Computed values

Pb2Ge3C5 [C2] was studied in DFT-PBEsol, where its average volume per atom equals 14 Å³/atom.